First-principles data

Compound, Theory, Result
Y–SiGe(001) interface, DFT-r2SCAN, interface energy E_int -2.07 J m⁻²
Bi on In2AsP(001), DFT-r2SCAN, interface energy E_int 0.521 J m⁻²
In–InAs(110) interface, DFT-r2SCAN, interface energy E_int 0.377 J m⁻²
ZrGe₂–ZnS(001) interface, DFT-r2SCAN, interface energy E_int -0.174 J m⁻²
Na on Ga2AsSb(110), DFT-r2SCAN, interface energy E_int -0.643 J m⁻²
Sn on InP(110), DFT-r2SCAN, interface energy E_int 0.441 J m⁻²
Sr–Cd₂SeTe(001) interface, DFT-r2SCAN, interface energy E_int -6.15 J m⁻²
Cu/Pb, DFT-r2SCAN, interfacial energy γ 0.447 J m⁻²; ideal work of separation 1.42 J m⁻²
WC–CdSe(0001) interface, DFT-r2SCAN, interface energy E_int 1.94 J m⁻²
V on CdSe(000-1), DFT-r2SCAN, interface energy E_int 0.0768 J m⁻²
GdSi on GaP(110), DFT-r2SCAN, interface energy E_int -0.541 J m⁻²
CoGa–In₂AsP(110) interface, DFT-r2SCAN, interface energy E_int 0.901 J m⁻²